- ordered W0.5Mo0.5Al5 in P312: LAK density of states N(E) averaged over approximately EF ± 0.4 eV 0.164 states/eV per atom
- copper rhodium oxide CuRh2O4 in Fd-3m: PBEsol cell length a 8.479 angstrom, ρ_calc 7.264 g/cm³, mean nearest-neighbour (NN) spacing 2.006 angstrom, smallest first-neighbour distance of rhodium 2.031 angstrom, largest Rh–ligand distance in the first coordination shell 2.031 angstrom
- intermetallic SrCu2Ga in R-3m: PET-OMat-S (machine-learned potential) E_f -0.26 eV atom⁻¹
- barium aluminum niobium oxide Ba2AlNbO6 in Fm-3m: AM05 (remark: without LO-TO splitting) top zone-centre optical mode 758 cm⁻¹
- cadmium mercury zinc telluride CdHgZnTe3 in Cm: r2SCAN hole eff. mass (directional harmonic avg.) 0.138 mₑ
- chromium iron bromide CrFeBr6, 2D sheet, -1.6% in-plane biaxial strain: rSCAN (remark: not the ground state) E_vac − E_VBM 6.94 eV
- Ge2 O8 Pb1 Si1 in Cmmm: r2SCAN volume per atom 10.1 A^3/atom
- Cd1 Ge1 In2 O6 in P-6m2, P = 16 GPa: PBE cell length a 3.436 angstrom, lattice parameter c 11.91 angstrom, ρ_calc 6.965 g/cm³, mean nearest-neighbour (NN) spacing 1.969 angstrom
- calcium iridium oxide Ca2IrO4 in Cmce: MACE-MPA-0 (machine-learned potential) E_f -2.14 eV atom⁻¹
- CuReO4 in Fd-3m: LAK (remark: doubtful: it includes the strain energy of another functional's geometry) E_f -1.51 eV atom⁻¹
- intermetallic NiW2 in Fm-3m: PBEsol E_f 0.80 eV atom⁻¹
- CdZn2O3 in Cm: PBEsol cell length a 17.36 angstrom, b 3.314 angstrom, lattice parameter c 5.834 angstrom, ρ_calc 6.099 g/cm³, mean nearest-neighbour (NN) spacing 2.001 angstrom, conventional unit cell angle β 109.1 deg
- ordered Sc0.5Al0.5N in Pna2_1: r2SCAN computed band gap Eg 3.38 eV
- Mg3Zn5S4Se4 in Pm, +1.5% uniaxial strain along [010]: MACE-MPA-0 (machine-learned potential) E_strained − E_unstrained 1.034 meV/atom, longitudinal stress in uniaxial tension (+) or compression (−) 0.946 GPa
- zirconium tungsten silicide Zr4WSi5 in R-3m, P = 4 GPa: r2SCAN cell length a 3.735 angstrom, lattice parameter c 45.32 angstrom, ρ_calc 6.269 g/cm³, mean nearest-neighbour (NN) spacing 2.617 angstrom, smallest first-neighbour distance of silicon 2.492 angstrom, largest Si–ligand distance in the first coordination shell 2.675 angstrom
- intermetallic Ag3Cu4Al3 in P3m1, +4.5% isotropic strain within the (0001) plane: PBEsol density of states N(E) averaged over approximately EF ± 0.2 eV 0.280 states/eV per atom, avg. in-plane stress (+ = tension) 6.092 GPa